Formula; Space group; Functional; G_VRH [GPa]; E_Hill [GPa]; Elastic stiffness constant C11 [GPa]; Elastic stiffness constant C12 [GPa]; Elastic stiffness constant C13 [GPa]; Elastic stiffness constant C33 [GPa]
TiW2CrCo8; P3m1; MACE-MPA-0 (machine-learned potential); 85.31; 223.7; 331.2; 143.0; 130.1; 307.4
HfZr7C4O; R3m; MACE-MPA-0 (machine-learned potential); 80.14; 204.4; 282.9; 99.72; 83.15; 267.9